Computed values

| compound | symmetry | lab value | theory | E_f [eV/atom] |
|---|---|---|---|---|
| CrP2 | C2/m | - | r²SCAN | -0.35 |
| Li3Mg4NaSb4 | P-43m, #215 | - | r2SCAN+rVV10 | -0.65 |
| Ac9BaHN8O | P4/m, #83 | - | r²SCAN | -1.36 |
| Cs2O4SiSr | P2_1/m, #11 | - | r²SCAN | -2.66 |
| Bi2O4Ti5 | I4/mmm, #139 | - | r²SCAN | -1.96 |
| KMo3O6 | P-1, #2 | - | r²SCAN | -2.06 |
| La2FeIr2 | C2/c | - | r²SCAN | -0.54 |
| CsN10Sr5 | Cmmm, #65 | - | r2SCAN+rVV10 | -0.65 |
| As3IrNi3Se5 | P1, #1 | - | r²SCAN | -0.37 |
| PdSeSr | F-43m, #216 | - | r²SCAN | -1.14 |
| Rb9NaCu2O6 | C2/m | - | r2SCAN+rVV10 | -1.14 |
| In3Pt | Cmcm, #63 | - | r²SCAN | -0.41 |
| cubic AlSb | - | formation enthalpy -50.2 kJ/mol (zincblende, 300 K) | r2SCAN+rVV10 | -0.23 |
| RbNdS2 | R-3m | - | r²SCAN | -2.12 |
| Al2B4C4Ta3Ti5 | P6_3/mmc, #194 | - | r²SCAN | -0.86 |
| Ba6O2Sn | C2/m, #12 | - | r2SCAN+rVV10 | -1.45 |